{"formula": "beta1-K2ThF6", "xc": "PBEsol", "cell volume per atom [Å^3/atom]": 15.7}
{"formula": "cubic MnFe intermetallic", "sg": "Pm-3m, cubic", "case": "uniaxial [111] strain of -3%", "xc": "LDA", "DOS within ~0.2 eV of EF [states/eV per atom]": 1.206, "⟨vF⟩ [10⁵ m/s]": 2.928, "spin polarisation of the electronic states near the Fermi level [%]": 52.88, "largest local spin magnetic moment μ_spin [Bohr magnetons]": 1.582}
{"formula": "orthorhombic TiMoGe2Si2", "sg": "F222, orthorhombic", "xc": "PET-OMat-S (machine-learned potential)", "cell volume per atom [Å^3/atom]": 14.8}
{"formula": "BaSrTiRuO6", "sg": "P4mm", "case": "-2.25% biaxial strain in the (110) plane", "xc": "CHGNet 0.3.0 (machine-learned potential)", "cell volume per atom [Å^3/atom]": 12.5}
{"formula": "orthorhombic La4N2O3", "sg": "Pnnm, orthorhombic", "xc": "PBE", "mh* (harmonic average over directions) [m_e]": 1.783, "G_Hill [GPa]": 26.69, "VRH Young's modulus [GPa]": 73.40}
{"formula": "Ga2Al2GeO8", "sg": "C2/m", "case": "on the lattice of Ga2Al2SiO8", "xc": "r2SCAN", "calculated bandgap energy [eV]": 4.37}
{"formula": "trigonal SnSi5C6", "sg": "P3m1, trigonal", "case": "uniaxial [1-100] strain of -2%", "xc": "MACE-MPA-0 (machine-learned potential)", "cell volume per atom [Å^3/atom]": 11.3}
{"formula": "monoclinic indium gallium aluminum antimonide InGa4AlSb6", "sg": "Cm, monoclinic", "xc": "r2SCAN", "unit cell dimension a [angstrom]": 14.57, "unit-cell edge length b [angstrom]": 4.402, "lattice constant c [angstrom]": 12.41, "ρ_calc [g/cm³]": 5.311, "average distance from each atom to its closest neighbor [angstrom]": 2.669, "lattice parameter β (conventional cell) [°]": 115.2}
{"formula": "rhombohedral Ga7P4As3", "sg": "R3m, rhombohedral", "xc": "GFN1-xTB (tight binding)", "cell volume per atom [Å^3/atom]": 23.1}
{"formula": "orthorhombic PtAuAg2Zn4 intermetallic", "sg": "Pmmm, orthorhombic", "xc": "PET-OMat-S (machine-learned potential)", "remark": "doubtful: it relaxed to a cell whose proportions differ from the given one's by over 8%", "G_Hill [GPa]": 25.05, "VRH Young's modulus [GPa]": 69.64}
{"formula": "rhombohedral magnesium zinc oxide Mg4Zn3O7", "sg": "R-3m, rhombohedral", "case": "uniaxial [0001] strain of +2.25%", "xc": "rigid-ion Morse (force field)", "strain energy per atom [meV/atom]": 4.122, "σ (uniaxial, tension positive) [GPa]": 6.362}
{"formula": "orthorhombic cesium niobium oxide CsNbO3", "sg": "Amm2, orthorhombic", "xc": "PBEsol", "calculated bandgap energy [eV]": 3.70}
{"formula": "trigonal magnesium zinc oxide MgZn3O4", "sg": "P3m1, trigonal", "xc": "rigid-ion Morse (force field)", "cell volume per atom [Å^3/atom]": 11.7}
{"formula": "rhombohedral indium gallium aluminum phosphide InGa2Al2P5", "sg": "R3m, rhombohedral", "case": "+3% equibiaxial strain in (11-20), other strain components zero", "xc": "PBE", "calculated bandgap energy [eV]": 0.66}
{"formula": "monoclinic strontium hafnium tin oxide Sr2HfSnO6", "sg": "C2/m, monoclinic", "case": "biaxially strained by -1% in the (001) plane", "xc": "PBE", "unit cell dimension a [angstrom]": 9.917, "unit-cell edge length b [angstrom]": 5.744, "lattice constant c [angstrom]": 5.829, "ρ_calc [g/cm³]": 6.941, "average distance from each atom to its closest neighbor [angstrom]": 2.162, "minimum first-shell distance around Hf [angstrom]": 2.076}
{"formula": "BaSc2ZrO6", "sg": "P4/mmm", "xc": "rSCAN", "cell volume per atom [Å^3/atom]": 12.9}
{"formula": "CrSiTe3", "case": "2D sheet", "xc": "PBE", "largest local spin magnetic moment μ_spin [Bohr magnetons]": 3.066}
{"formula": "trigonal molybdenum tin telluride MoSnTe4", "sg": "P3m1, trigonal", "xc": "rVV10", "DOS within ~0.2 eV of EF [states/eV per atom]": 0.777}
{"formula": "trigonal KAuSeO6", "sg": "P312, trigonal", "xc": "LDA", "remark": "doubtful", "effective mass of electrons [m_e]": 2.85}
{"formula": "rhombohedral gallium lutetium oxide GaLuO3", "sg": "R-3, rhombohedral", "xc": "r2SCAN+D4", "G_Hill [GPa]": 71.91, "VRH Young's modulus [GPa]": 192.1, "C11 [GPa]": 324.6, "C12 [GPa]": 172.9, "C13 [GPa]": 122.9}
{"formula": "cubic hafnium boride HfB", "sg": "Fm-3m, cubic", "case": "cell parameters taken from HfC", "xc": "TPSS", "DOS within ~0.2 eV of EF [states/eV per atom]": 0.484, "⟨vF⟩ [10⁵ m/s]": 7.386}
{"formula": "H2ZnO2", "case": "2D sheet, under an in-plane biaxial strain of +1%", "xc": "PBEsol", "strain energy per atom [meV/atom]": 0.816, "average in-plane stress (tensile positive) [N/m]": 0.902}
{"formula": "monoclinic Pt4GeSi3", "sg": "Cm, monoclinic", "case": "+4.5% shear deformation between [100] and [001]", "xc": "PBEsol", "DOS within ~0.4 eV of EF [states/eV per atom]": 0.250, "strain energy per atom [meV/atom]": 9.406, "shearing stress (τ) [GPa]": 4.351}
{"formula": "hexagonal Si3Sb4", "sg": "P63/m, hexagonal", "xc": "PBE", "cell volume per atom [Å^3/atom]": 32.8}